Simulation summary

monoclinic Ba3Sn2Bi3 [C2/m], recoil-free γ-ray resonance absorption by tin-119 by r²SCAN+rVV10 → δ_IS (Sn, rel. to CaSnO3 or SnO2) 2.29 mm/s, nuclear quadrupole splitting of Sn 0.39 mm/s, V_zz(Sn) -4.59 ×10²¹ V/m², (V_xx − V_yy)/V_zz at the Sn site 0.33
orthorhombic Ca2LaRh2 [Immm] by r2SCAN → average imaginary part of the interband relative permittivity (800–2500 nm) 26
monoclinic Sr3Cu2As4 [C2/m] by r2SCAN → number of electrons in occupied 3d states per Cu atom 9.8, Cu 3d-band center vs. E_F (occupied states) -3.38 eV, number of electrons in occupied 4s states per As atom 1.7, As 4s-band center vs. E_F (occupied states) -11.06 eV, number of electrons in occupied 4p states per As atom 4.3, As 4p-band center vs. E_F (occupied states) -3.00 eV
monoclinic EuNpO4 [C2/c] by r²SCAN+U → V/N 13.4 Å³/atom